Computed values

compound  symmetry  functional  remark  result
DyAgSe2  I4_1md, No. 109  HSE06  without spin-orbit coupling  complexity factor of the electrons in HSE06 1; electron mass in HSE06, in the lightest direction 0.15 mₑ; electron mass in HSE06, in the heaviest direction 0.28 mₑ; least vertical distance from the electrons' band to the next, near its edge, in HSE06 0.11 eV; assured complexity factor of the electrons in HSE06 1; assured density-of-states mass of the electrons in HSE06 0.22 mₑ
InGaF6  R-3, No. 148  HSE06  -  complexity factor of the electrons in HSE06 1; electron mass in HSE06, in the lightest direction 0.48 mₑ; electron mass in HSE06, in the heaviest direction 0.53 mₑ; assured complexity factor of the electrons in HSE06 1; assured density-of-states mass of the electrons in HSE06 0.51 mₑ
gamma-indium sesquiselenide  P6_1, No. 169  HSE06  -  complexity factor of the electrons in HSE06 1; electron mass in HSE06, in the lightest direction 0.15 mₑ; electron mass in HSE06, in the heaviest direction 0.19 mₑ; least vertical distance from the electrons' band to the next, near its edge, in HSE06 0.57 eV; assured complexity factor of the electrons in HSE06 1; assured density-of-states mass of the electrons in HSE06 0.16 mₑ
CaGa2P2  R-3m, No. 166  HSE06  -  complexity factor of the electrons in HSE06 9.7; electron mass in HSE06, in the lightest direction 0.25 mₑ; electron mass in HSE06, in the heaviest direction 1.27 mₑ; least vertical distance from the electrons' band to the next, near its edge, in HSE06 0.64 eV; assured complexity factor of the electrons in HSE06 9.7; assured density-of-states mass of the electrons in HSE06 1.54 mₑ
Sr3Lu4O9  R32, No. 155  HSE06  -  complexity factor of the electrons in HSE06 1; electron mass in HSE06, in the lightest direction 0.43 mₑ; electron mass in HSE06, in the heaviest direction 0.49 mₑ; least vertical distance from the electrons' band to the next, near its edge, in HSE06 1.75 eV; assured complexity factor of the electrons in HSE06 1; assured density-of-states mass of the electrons in HSE06 0.46 mₑ
CuCd2GaS4  Cm, No. 8  HSE06  -  complexity factor of the electrons in HSE06 0.9; electron mass in HSE06, in the lightest direction 0.17 mₑ; electron mass in HSE06, in the heaviest direction 0.25 mₑ; least vertical distance from the electrons' band to the next, near its edge, in HSE06 1.38 eV; assured complexity factor of the electrons in HSE06 0.9; assured density-of-states mass of the electrons in HSE06 0.19 mₑ
ZnGa2SnP4  I-42m, No. 121  HSE06  -  complexity factor of the electrons in HSE06 2.2; electron mass in HSE06, in the lightest direction 0.44 mₑ; electron mass in HSE06, in the heaviest direction 0.69 mₑ; least vertical distance from the electrons' band to the next, near its edge, in HSE06 0.03 eV; assured complexity factor of the electrons in HSE06 2; assured density-of-states mass of the electrons in HSE06 0.97 mₑ
ZnGa2GeP4  I-42m, No. 121  HSE06  -  complexity factor of the electrons in HSE06 4.3; electron mass in HSE06, in the lightest direction 0.35 mₑ; electron mass in HSE06, in the heaviest direction 0.73 mₑ; least vertical distance from the electrons' band to the next, near its edge, in HSE06 0.15 eV; assured complexity factor of the electrons in HSE06 4.2; assured density-of-states mass of the electrons in HSE06 1.41 mₑ
GaAlGeSiAs2  P63mc  HSE06  -  complexity factor of the electrons in HSE06 14.5; electron mass in HSE06, in the lightest direction 0.30 mₑ; electron mass in HSE06, in the heaviest direction 0.66 mₑ; least vertical distance from the electrons' band to the next, near its edge, in HSE06 0.00 eV; assured complexity factor of the electrons in HSE06 14.5; assured density-of-states mass of the electrons in HSE06 2.17 mₑ
half-Heusler TiNiSi  -  HSE06  -  complexity factor of the electrons in HSE06 4.2; electron mass in HSE06, in the lightest direction 0.69 mₑ; electron mass in HSE06, in the heaviest direction 0.69 mₑ; least vertical distance from the electrons' band to the next, near its edge, in HSE06 0.93 eV; assured complexity factor of the electrons in HSE06 4.2; assured density-of-states mass of the electrons in HSE06 1.78 mₑ
Ga4SbAs3  P-43m, No. 215  HSE06  -  complexity factor of the electrons in HSE06 0.9; electron mass in HSE06, in the lightest direction 0.07 mₑ; electron mass in HSE06, in the heaviest direction 0.07 mₑ; least vertical distance from the electrons' band to the next, near its edge, in HSE06 1 eV; assured complexity factor of the electrons in HSE06 0.9; assured density-of-states mass of the electrons in HSE06 0.06 mₑ
TlScSe2  R-3m  HSE06  -  complexity factor of the electrons in HSE06 3.2; electron mass in HSE06, in the lightest direction 0.69 mₑ; electron mass in HSE06, in the heaviest direction 0.99 mₑ; least vertical distance from the electrons' band to the next, near its edge, in HSE06 0.32 eV; assured complexity factor of the electrons in HSE06 3.2; assured density-of-states mass of the electrons in HSE06 1.86 mₑ
Li3YP2  P-3m1, No. 164  HSE06  -  complexity factor of the electrons in HSE06 4.4; electron mass in HSE06, in the lightest direction 0.30 mₑ; electron mass in HSE06, in the heaviest direction 0.47 mₑ; least vertical distance from the electrons' band to the next, near its edge, in HSE06 2.26 eV; assured complexity factor of the electrons in HSE06 4.4; assured density-of-states mass of the electrons in HSE06 0.91 mₑ
wurtsalt ZnZrN2  P3m1  HSE06  -  complexity factor of the electrons in HSE06 20.0; electron mass in HSE06, in the lightest direction 0.83 mₑ; electron mass in HSE06, in the heaviest direction 5.42 mₑ; least vertical distance from the electrons' band to the next, near its edge, in HSE06 1.63 eV; assured complexity factor of the electrons in HSE06 20.0; assured density-of-states mass of the electrons in HSE06 8.54 mₑ
TaRhGe  F-43m, No. 216  HSE06  -  complexity factor of the electrons in HSE06 3.3; electron mass in HSE06, in the lightest direction 0.32 mₑ; electron mass in HSE06, in the heaviest direction 0.32 mₑ; least vertical distance from the electrons' band to the next, near its edge, in HSE06 0.42 eV; assured complexity factor of the electrons in HSE06 3.3; assured density-of-states mass of the electrons in HSE06 0.70 mₑ
GaSiTe  R-3m, No. 166  HSE06  -  complexity factor of the electrons in HSE06 6.5; electron mass in HSE06, in the lightest direction 0.24 mₑ; electron mass in HSE06, in the heaviest direction 0.26 mₑ; least vertical distance from the electrons' band to the next, near its edge, in HSE06 0.19 eV; assured complexity factor of the electrons in HSE06 6.5; assured density-of-states mass of the electrons in HSE06 0.88 mₑ
CuGaSi2As4  I-4  HSE06  -  complexity factor of the electrons in HSE06 2; electron mass in HSE06, in the lightest direction 0.17 mₑ; electron mass in HSE06, in the heaviest direction 0.18 mₑ; least vertical distance from the electrons' band to the next, near its edge, in HSE06 0.80 eV; assured complexity factor of the electrons in HSE06 2; assured density-of-states mass of the electrons in HSE06 0.28 mₑ
BeAlB  F-43m  HSE06  -  complexity factor of the electrons in HSE06 3.8; electron mass in HSE06, in the lightest direction 0.26 mₑ; electron mass in HSE06, in the heaviest direction 0.26 mₑ; least vertical distance from the electrons' band to the next, near its edge, in HSE06 1.19 eV; assured complexity factor of the electrons in HSE06 3.8; assured density-of-states mass of the electrons in HSE06 0.63 mₑ
InGe3Te  P6_3mc, No. 186  HSE06  -  complexity factor of the electrons in HSE06 1.5; electron mass in HSE06, in the lightest direction 0.07 mₑ; electron mass in HSE06, in the heaviest direction 1.16 mₑ; least vertical distance from the electrons' band to the next, near its edge, in HSE06 0.00 eV; assured complexity factor of the electrons in HSE06 1.5; assured density-of-states mass of the electrons in HSE06 0.13 mₑ
AlSi2C2N  P3m1, No. 156  HSE06  -  complexity factor of the electrons in HSE06 3.3; electron mass in HSE06, in the lightest direction 0.31 mₑ; electron mass in HSE06, in the heaviest direction 0.48 mₑ; least vertical distance from the electrons' band to the next, near its edge, in HSE06 1.05 eV; assured complexity factor of the electrons in HSE06 3.3; assured density-of-states mass of the electrons in HSE06 0.78 mₑ
Zn3SiAs2Se2  P-4m2, No. 115  HSE06  -  complexity factor of the electrons in HSE06 0.9; electron mass in HSE06, in the lightest direction 0.16 mₑ; electron mass in HSE06, in the heaviest direction 0.20 mₑ; least vertical distance from the electrons' band to the next, near its edge, in HSE06 0.07 eV; assured complexity factor of the electrons in HSE06 0.9; assured density-of-states mass of the electrons in HSE06 0.15 mₑ
RuBeSi  I4mm  HSE06  -  complexity factor of the electrons in HSE06 3.1; electron mass in HSE06, in the lightest direction 0.54 mₑ; electron mass in HSE06, in the heaviest direction 0.74 mₑ; least vertical distance from the electrons' band to the next, near its edge, in HSE06 2.18 eV; assured complexity factor of the electrons in HSE06 3.1; assured density-of-states mass of the electrons in HSE06 1.40 mₑ
MnAlSi  I4mm, No. 107  HSE06  -  complexity factor of the electrons in HSE06 2.8; electron mass in HSE06, in the lightest direction 0.98 mₑ; electron mass in HSE06, in the heaviest direction 1.06 mₑ; least vertical distance from the electrons' band to the next, near its edge, in HSE06 1.31 eV; assured complexity factor of the electrons in HSE06 2.8; assured density-of-states mass of the electrons in HSE06 2.02 mₑ
calcium monotelluride  P6_3/mmc, No. 194  HSE06  -  complexity factor of the electrons in HSE06 4; electron mass in HSE06, in the lightest direction 0.37 mₑ; electron mass in HSE06, in the heaviest direction 0.68 mₑ; least vertical distance from the electrons' band to the next, near its edge, in HSE06 0.07 eV; assured complexity factor of the electrons in HSE06 4; assured density-of-states mass of the electrons in HSE06 1.11 mₑ
indium thioiodide  R3m, No. 160  HSE06  -  complexity factor of the electrons in HSE06 3.1; electron mass in HSE06, in the lightest direction 0.40 mₑ; electron mass in HSE06, in the heaviest direction 0.49 mₑ; least vertical distance from the electrons' band to the next, near its edge, in HSE06 2.88 eV; assured complexity factor of the electrons in HSE06 3.1; assured density-of-states mass of the electrons in HSE06 0.90 mₑ
ScAlCO  P-3m1, No. 164  HSE06  -  complexity factor of the electrons in HSE06 4.3; electron mass in HSE06, in the lightest direction 0.55 mₑ; electron mass in HSE06, in the heaviest direction 1.06 mₑ; least vertical distance from the electrons' band to the next, near its edge, in HSE06 1.08 eV; assured complexity factor of the electrons in HSE06 4.3; assured density-of-states mass of the electrons in HSE06 1.72 mₑ
NdZnPO  R-3m, No. 166  HSE06  without spin-orbit coupling  complexity factor of the electrons in HSE06 9.7; electron mass in HSE06, in the lightest direction 0.54 mₑ; electron mass in HSE06, in the heaviest direction 1.24 mₑ; least vertical distance from the electrons' band to the next, near its edge, in HSE06 0.37 eV; assured complexity factor of the electrons in HSE06 3.4; assured density-of-states mass of the electrons in HSE06 1.12 mₑ
Cd2GaF7  C2/m, No. 12  HSE06  -  complexity factor of the electrons in HSE06 1; electron mass in HSE06, in the lightest direction 0.41 mₑ; electron mass in HSE06, in the heaviest direction 0.53 mₑ; least vertical distance from the electrons' band to the next, near its edge, in HSE06 2.79 eV; assured complexity factor of the electrons in HSE06 1; assured density-of-states mass of the electrons in HSE06 0.46 mₑ
CaYZnGaAs2O2  R3m  HSE06  -  complexity factor of the electrons in HSE06 6; electron mass in HSE06, in the lightest direction 0.10 mₑ; least vertical distance from the electrons' band to the next, near its edge, in HSE06 1.07 eV; assured complexity factor of the electrons in HSE06 6; assured density-of-states mass of the electrons in HSE06 0.47 mₑ; least vertical distance from the electrons' band to the next, near its edge, in HSE06, up to 5 eV 1.07 eV
ZnSn2O3  Imm2, No. 44  HSE06  -  complexity factor of the electrons in HSE06 2.3; electron mass in HSE06, in the lightest direction 0.40 mₑ; electron mass in HSE06, in the heaviest direction 0.68 mₑ; least vertical distance from the electrons' band to the next, near its edge, in HSE06 0.89 eV; assured complexity factor of the electrons in HSE06 2; assured density-of-states mass of the electrons in HSE06 0.78 mₑ
silicon monophosphide  R3m, No. 160  HSE06  -  complexity factor of the electrons in HSE06 7.4; electron mass in HSE06, in the lightest direction 0.24 mₑ; electron mass in HSE06, in the heaviest direction 0.85 mₑ; least vertical distance from the electrons' band to the next, near its edge, in HSE06 0.83 eV; assured complexity factor of the electrons in HSE06 7.4; assured density-of-states mass of the electrons in HSE06 1.21 mₑ
BeGaAsTe  P3m1, No. 156  HSE06  -  complexity factor of the electrons in HSE06 1; electron mass in HSE06, in the lightest direction 0.11 mₑ; electron mass in HSE06, in the heaviest direction 0.17 mₑ; least vertical distance from the electrons' band to the next, near its edge, in HSE06 2.25 eV; assured complexity factor of the electrons in HSE06 1; assured density-of-states mass of the electrons in HSE06 0.12 mₑ